DFT results

crystal; symmetry; case; method; result
Cd7S5SeTe; R3m; -; PET-OMat-S (machine-learned potential); formation energy per atom -0.60 eV atom⁻¹
MnB2GeO6; R-3; opposite spins on successive (0001) layers; DFT-HSE06; magnetic moment per atom 0.00 μB/atom